Simulation summary

PdNiCu2 [R-3m] was studied in v2-sregTM, where its net magnetic moment equals 0.0 μB/atom.